hydroxylated α-cristobalite SiO₂(101) (4.9 single silanols/nm²), MoOCl4 adsorbed, cell footprint 1.63 nm² by transition-state theory on rev-vdW-DF2//r²SCAN+rVV10 (remark: not checked against measurements) => activation energy of non-dissociative desorption at 250 °C (Arrhenius) 0.65 eV, base-10 logarithm of the rate constant for desorption of the intact molecule in s⁻¹ at 150 °C 9.6, base-10 logarithm of the rate constant for desorption of the intact molecule in s⁻¹ at 250 °C 11.1, base-10 logarithm of the rate constant for desorption of the intact molecule in s⁻¹ at 350 °C 12.1, base-10 logarithm of the rate constant for desorption of the intact molecule in s⁻¹ at 450 °C 12.8